TiIrO4 [Cmmm] was studied in MACE-MPA-0 (machine-learned potential), where its lowest zone-center optical phonon frequency (negative if imaginary) equals -174.4 cm-1.

Within MACE-MPA-0 (machine-learned potential), K2SbNbO6 [Pmm2] is found to have a lowest zone-center optical phonon frequency (negative if imaginary) of -108.3 cm-1.

Within MACE-MPA-0+D3(BJ) (machine-learned potential), TaNb3P4 [Pmm2] is found to have a lowest zone-center optical phonon frequency (negative if imaginary) of 87.37 cm-1.

Within PBE, BaCaBi [I4/mmm] is found to have a lowest zone-center optical phonon frequency (negative if imaginary) of 20.05 cm-1.

AlIn3SbP3 [R3m] was studied in MACE-MPA-0 (machine-learned potential), where its lowest zone-center optical phonon frequency (negative if imaginary) equals 57.77 cm-1.

Ge2SeS [P4/mmm] was studied in PBE, where its lowest zone-center optical phonon frequency (negative if imaginary) equals -135.3 cm-1.

Within PBE, rhombohedral Sb is found to have a lowest zone-center optical phonon frequency (negative if imaginary) of 111.5 cm-1.

rock-salt LaS (+2% (001) biaxial strain, out-of-plane dimension fixed) was studied in PBE, where its lowest zone-center optical phonon frequency (negative if imaginary) equals 225.9 cm-1.

In the lab, unstrained SiO2 (quartz (amethyst), P3121) shows a size of the birefringence of 0.009 (single crystal). In the lab, unstrained SiO2 (quartz, P3121) shows a refractive index of 1.553 (at 589.3 nm, 293 K). In the lab, unstrained SiO2 (α-quartz, P3121) shows an electronic permittivity of 2.4. SiO2 [P3121] (+3.6% (0001) biaxial strain, out-of-plane dimension fixed) was studied in PBEsol, where its lowest zone-center optical phonon frequency (negative if imaginary) equals 95.35 cm-1, its ε∞ (isotropic average) equals 2.402, its zero-frequency electronic refractive index (directional average) equals 1.550 and its birefringence n∥ − n⊥ relative to the optic axis equals -0.002.

HfWN2 [P-3m1] was studied in PBEsol, where its lowest zone-center optical phonon frequency (negative if imaginary) equals 135.7 cm-1.

Ge3C [P-3m1] was studied in GFN1-xTB (tight binding), where its lowest zone-center optical phonon frequency (negative if imaginary) equals 42.36 cm-1.

Sc3AlN [Pm-3m] was studied in PET-OMat-S (machine-learned potential), where its lowest zone-center optical phonon frequency (negative if imaginary) equals 217.7 cm-1.